Simulation summary

[HSE06-D3(BJ)//r2SCAN+rVV10] α-quartz SiO2(0001) with 9.7 geminal silanols per nm², etch step (*O)2SiF(OH) + HF(g) + NH3(g) → (*O)SiF2(OH) + *OH + NH3(g) (HF breaking the Si-O back bond, with NH3 as the proton's relay), 1.44 nm² cell (remark: not checked against measurements; a proton is already shared or passed in the adsorbed state): ΔEco-ads of the two molecules prior to reaction (negative means binding) = -1.34 eV
[rev-vdW-DF2//r2SCAN+rVV10] β-Si3N4(0001) slab covered with 6.0 Cl/nm² and 6.0 NH/nm², etch step (*N)2(*NH)SiCl + HF(g) + H2O(g) → (*N)2SiClF + *NH2 + H2O(g) (HF breaking the Si-N back bond (to *NH), with H2O as the proton's relay), simulation cell of 1.50 nm² (remark: not checked against measurements): pre-reaction coadsorption energy of the two molecules (negative values indicate binding) = -0.67 eV
[ωB97M-V//r2SCAN+rVV10] Si0.5Ge0.5(100) surface whose Si–Ge dimers bear OH on the Si end and H on the Ge end, on alternate sides of the row, etch step (*Ge)(*GeH)(*Si)Si(OH) + HF(g) + HF(g) → (*Ge)(*GeH)(*Si)SiF + HF(g) + H2O(g) (HF replacing OH, with a second HF as the proton's relay), initial first coordination shell of one Si: O, Si, Ge and Ge at 1.66, 2.37, 2.39 and 2.46 Å respectively, in-plane cell area 1.22 nm² (remark: not checked against measurements; one random arrangement of the alloy): ΔEco-ads of the two molecules prior to reaction (negative means binding) = -1.05 eV, ΔE (separated reactants → separated products) = -0.39 eV, reaction energy from the separated reactants to the adsorbed products, before desorption = -1.24 eV, energy change on desorption of both gaseous products = 0.84 eV
[HSE06-D3(BJ)//r2SCAN+rVV10] hydroxylated monoclinic ZrO2 (-111) surface with terminal OH, bridging OH and H2O at 2.3, 2.3 and 2.3 nm⁻², etch step *Zr + *OH + HF(g) + H2O(g) → *Zr-F + H2O(g) + H2O(g) (HF turning OH into H2O, with H2O as the proton's relay), simulation cell of 1.33 nm² (remark: not checked against measurements): pre-reaction coadsorption energy of the two molecules (negative values indicate binding) = -1.56 eV, ΔE_rxn with reactants and products at infinite separation = -0.25 eV, reaction energy from separated reactants to separated products at the most favorable site found = -0.47 eV, reaction energy from separated reactants to adsorbed products = -2.05 eV
[r2SCAN+rVV10] Ge(111) surface with each topmost Ge atom bonded to one H atom, etch step (*Ge)GeHCl2 + HF(g) + H2O(g) → *GeH + GeHCl2F(g) + H2O(g) (HF breaking the last Ge-Ge back bond, with H2O as the proton's relay), simulation cell of 1.25 nm² (remark: not checked against measurements): pre-reaction coadsorption energy of the two molecules (negative values indicate binding) = -0.89 eV, ΔE_rxn with reactants and products at infinite separation = 0.21 eV, reaction energy from separated reactants to adsorbed products = -0.27 eV, ΔE for desorbing both volatile reaction products = 0.49 eV